{"compound": "ZnTe (zinc telluride)", "system": "N_Te, in its lowest form at each charge", "method": "DD-r2SCAN", "remark": "not checked against measurements", "isotropic elastic dipole in charge state -1 with the Fermi level at the VBM (positive for lattice expansion) [eV]": -15.4}
{"compound": "GaP (gallium monophosphide)", "system": "Cr_Ga, in its lowest form at each charge", "method": "DFT (r2SCAN)", "remark": "not checked against measurements", "isotropic elastic dipole in charge state +1 with the Fermi level at the VBM (positive for lattice expansion) [eV]": -0.2}